Computed values

## NaScMnO4 (space group No. 74)
DFT-r2SCAN results
calculated E_CBM − E_VBM over the mesh k-points only (may exceed the true E_g, taken as 0 if below 0.1 eV): 1.63 eV

## Rb2Co4Zn2O7 (space group No. 136)
DFT-r2SCAN results
calculated E_CBM − E_VBM over the mesh k-points only (may exceed the true E_g, taken as 0 if below 0.1 eV): 0.92 eV

## Na2NdCrSb2 (space group No. 12)
DFT-PBE results
remark: 4f levels left out
calculated E_CBM − E_VBM over the mesh k-points only (may exceed the true E_g, taken as 0 if below 0.1 eV): 0.00 eV

## KLa2VO6 (space group No. 12)
DFT-r2SCAN results
calculated E_CBM − E_VBM over the mesh k-points only (may exceed the true E_g, taken as 0 if below 0.1 eV): 2.54 eV